{"compound": "(2×1) Si(001) with H termination everywhere else", "system": "band of the Ge-B stretch of BH2 bonded to Ge and Si (mixed with the Si-B stretch of BH2 bonded to Ge and Si; motion of the slab's own bonds; one mode per cell) at the reacting site after the step B2H6(g) → BH3* + BH3(g) (at the two atoms of one dimer (bare Si and bare Ge)), computational cell 2.4 nm² in area", "method": "GGA-PBEsol", "remark": "not checked against measurements; the product may have lower forms; rough, from few k-points", "in-plane IR intensity per cell (x + y) [km/mol]": 0.7}
{"compound": "a-SiO2 (4.1 OH/nm²)", "system": "band of the bend of OH bonded to Si (mixed with the Si-O stretch of OH bonded to Si; motion of the slab's own bonds; one mode per cell) at the reacting site before the step O-H* + SiMe3(OEt) → O-SiMe3* + EtOH, computational cell 1.5 nm² in area", "method": "GGA-PBEsol", "remark": "not checked against measurements; one small patch, and a learned potential made the glass; less sure, as it couples to atoms that were held; rough, from few k-points", "in-plane IR intensity per cell (x + y) [km/mol]": 360}